Simulation summary

Within HSE, tetragonal VW₄O₁₂ (No. 139) is found to have a maximum spin magnetic moment on a single atom of 2.042 Bohr magnetons.
The (100) surface of La4InTe3 (I4/mmm) (6.4 Å film) was studied in r2SCAN+SOC (remark: doubtful: it includes the strain energy of another functional's geometry), where its γ_surf equals 0.53 J/m^2.